DFT results

amorphous InGaO_x (In/Ga = 1/5), O atom (bonded to 1 In and 2 Ga; 2.65 Å from the defect) (the higher in coupling of 2 such) at interstitial H (charge -1; as H on metal; nearest metals Ga at 1.6 Å, In at 2.0 Å, In at 3.3 Å, Ga at 3.4 Å and Ga at 3.5 Å) by DFT (r2SCAN) (remark: such values missed their lab check; a learned potential made the glass; usually not the lowest form at this charge) -> ¹⁷O quadrupole coupling constant (C_Q) -3.46 MHz, quadrupole asymmetry parameter η 0.49